| crystal | case | method | remark | result |
|---|---|---|---|---|
| clean 2×1-reconstructed Si(001) surface | band of the skeletal bend at C bonded to four Si (mixed with the motion of the slab's own bonds; symmetric Si-C stretch of C bonded to four Si; one mode per cell) at the reacting site after the step SiH2Cl2(g) → SiHCl2* + H* (at the two atoms of one dimer (bare Si and bare C)), 2.4 nm² surface cell | rev-vdW-DF2 | not checked against measurements; the product may have lower forms | IR intensity per cell with the field normal to the surface 0.2 km/mol |
| a-SiO2 with 4.1 surface OH sites per nm² | band of the Si-O stretch of OH bonded to Si (the 2nd highest in wavenumber of 3 such; one mode per cell) at the reacting site after the step O-SiHCl2* + H2O → O-SiHCl(OH)* + HCl (earlier: SiHCl3 binds at O-H and loses Cl as HCl), 1.5 nm² surface cell | PBEsol | not checked against measurements; one small patch, and a learned potential made the glass; the product may have lower forms; rough, from few k-points | IR band intensity per simulation cell (sum over both field directions parallel to the surface) 50 km/mol |